First-principles data

| compound | symmetry | method | remark | excess enthalpy over a mechanical mixture of P6/mmm ScCu2Al3 and P6/mmm ScAg2Al3 [meV per atom] |
|---|---|---|---|---|
| Sc2Cu3AgAl6 | P-6m2, no. 187 | OFR2 | doubtful: it includes the strain energy of another functional's geometry | 8.374 |